Computed values

Calculations on a Ga atom (bonded to 4 O; 2.54 Å from the defect) at interstitial H (charge -1; as a hydroxyl; nearest metals Ga at 2.5 Å, Ga at 2.7 Å, Ga at 3.1 Å, Ga at 3.3 Å and Ga at 3.3 Å) in amorphous Ga-Zn-O with Ga:Zn = 2:1 with DFT (r2SCAN) (remark: such values missed their lab check; a learned potential made the glass; metals trap two of the electrons; includes a lasting rearrangement of the glass) yield a ⁷¹Ga quadrupole coupling C_Q (eQV_zz/h) of 29.9 MHz and an EFG tensor asymmetry of 0.49.
Calculations on a Ga atom (bonded to 5 O at 1.83 to 2.26 Å) in amorphous In-Ga-O with In:Ga = 1:5 (non-defective cell, melt-quench realization 6) with LAK on r²SCAN geometries (remark: such values missed their lab check; a learned potential made the glass) yield a ⁷¹Ga quadrupole coupling C_Q (eQV_zz/h) of 23.7 MHz.
Calculations on a Ga atom (bonded to 4 O; 2.38 Å from the defect) at interstitial H (charge -1; as a hydroxyl; nearest metals Ga at 2.4 Å, In at 2.7 Å, In at 2.7 Å, In at 2.9 Å and In at 3.1 Å) in amorphous indium gallium zinc oxide with an atomic ratio of In:Ga:Zn = 4:1:1 with HSE06 on r²SCAN geometries (remark: such values missed their lab check; a learned potential made the glass; metals trap two of the electrons, and in HSE06 such forms are almost never as stable as charge +1; includes a lasting rearrangement of the glass) yield a ⁷¹Ga quadrupole coupling C_Q (eQV_zz/h) of 15.2 MHz.
Calculations on a Ga atom (bonded to 4 O; 3.98 Å from the defect) at interstitial H (charge -1; as H on metal; nearest metals Ga at 1.5 Å, Zn at 2.1 Å, Ga at 2.7 Å, Zn at 2.9 Å and Ga at 3.1 Å) in amorphous Ga-Zn oxide (Ga:Zn = 1:1) with LAK on r²SCAN geometries (remark: such values missed their lab check; a learned potential made the glass; usually not the lowest form at this charge) yield a ⁷¹Ga quadrupole coupling C_Q (eQV_zz/h) of 10.7 MHz.
With LAK on r²SCAN geometries, we obtain for a Ga atom (bonded to 4 O; 3.70 Å from the defect) at an O vacancy holding one H (charge +1; as H on metal; the missing O was bonded to 3 Ga; nearest metals Ga at 1.8 Å, Ga at 2.2 Å, Ga at 2.3 Å, Ga at 3.1 Å and Ga at 3.6 Å) in amorphous Ga2O3 (remark: such values missed their lab check; a learned potential made the glass; the sign means little, as η is near 1) a ⁷¹Ga quadrupole coupling C_Q (eQV_zz/h) of -13.0 MHz.
With HSE06 on r²SCAN geometries, we obtain for a Ga atom (neighbours O at 1.87, 1.93, 1.94 and 1.95 Å; H at 1.78 Å; nearest metal Ga at 3.02 Å; 1.78 Å from the defect) at an O vacancy holding two H (charge 0; as two H on metals; the missing O was bonded to 2 In, 1 Ga and 1 Zn; nearest metals Zn at 1.7 Å, Ga at 2.0 Å, In at 2.8 Å, In at 2.8 Å and In at 3.2 Å) in amorphous indium gallium zinc oxide with an atomic ratio of In:Ga:Zn = 3:2:1 (remark: such values missed their lab check; a learned potential made the glass; includes a lasting rearrangement of the glass) a ⁷¹Ga quadrupole coupling C_Q (eQV_zz/h) of 20.5 MHz and an EFG tensor asymmetry of 0.38.
With LAK on r²SCAN geometries, we obtain for a Ga atom (bonded to 4 O; 3.24 Å from the defect) at an O vacancy holding two H (charge +2; as one H on metal and a hydroxyl; the missing O was bonded to 3 Ga and 1 Zn; nearest metals Ga at 1.8 Å, Ga at 2.0 Å, Ga at 2.4 Å, Zn at 2.7 Å and Ga at 3.5 Å) in amorphous indium gallium zinc oxide with an atomic ratio of In:Ga:Zn = 1:4:1 (remark: such values missed their lab check; a learned potential made the glass) a ⁷¹Ga quadrupole coupling C_Q (eQV_zz/h) of 9.0 MHz.
Calculations on a Ga atom (bonded to 4 O; 2.89 Å from the defect) at interstitial H (charge -1; as H on metal; nearest metals Ga at 1.6 Å, In at 1.9 Å, Ga at 2.9 Å, In at 3.3 Å and Ga at 3.4 Å) in amorphous indium gallium zinc oxide with an atomic ratio of In:Ga:Zn = 2:3:1 with DFT (r2SCAN) (remark: such values missed their lab check; a learned potential made the glass; usually not the lowest form at this charge; includes a lasting rearrangement of the glass) yield a ⁷¹Ga quadrupole coupling C_Q (eQV_zz/h) of 15.9 MHz and an EFG tensor asymmetry of 0.44.